## cobalt disilicide [Fm-3m, cubic], cleavage along a (111) plane decorated with B interstitials, fluorite-type structure, 2.05 B per nm² or 1 per 4 primitive cells of the plane, neutral cell, cut between atomic planes 1.53 Å apart, with Si outermost on both sides
r²SCAN results
remark: not checked against measurements; may depend on the slab's thickness
change in relaxed cleavage energy per boron atom (energy of segregation from the crystal to the cleaved surface, negative means embrittlement): -1.45 eV
relaxed (W<sub>sep</sub> − W<sub>sep</sub>,pure)/W<sub>sep</sub>,pure: -14.2 %
energy per unit cross-sectional area to cleave into two relaxed surfaces: 2.88 J m-2